Simulation summary

In3Sc2AlN6 (P31m) was studied in r²SCAN (remark: doubtful), where its orientationally averaged effective hole mass (harmonic average) equals 0.656 m0.